First-principles data

Crystal & Symmetry & Functional & Largest local magnetic moment (spin contribution) [μ_B] \\
\hline
monoclinic Ba$_{2}$Mn$_{2}$As$_{2}$O & C2/m, no. 12 & DFT-PBEsol & 3.173 \\